DFT results

DFT (r2SCAN) predicts that Cl on O's site in amorphous In-Ga-Zn oxide (In:Ga:Zn = 1:4:1) (at an O site originally bonded to Ga at 1.82 Å, Zn at 1.96 Å, In at 2.08 Å, Fermi level at the conduction band minimum, against ½Cl2 and ½O2) (remark: a learned potential made the glass; not checked against measurements; one site in one model) has an E^f (q = +1) of 1.84 eV.

RPBE//rev-vdW-DF2 gives Mo(CO)3 adsorbed on Mo/N-terminated β-Mo2N(001) (remark: the same calculation in rev-vdW-DF2 missed its lab check; some starts fell apart, so it may be short-lived) an E_form using solid Mo and CH₄, H₂O and H₂ gases as references of 5.90 eV.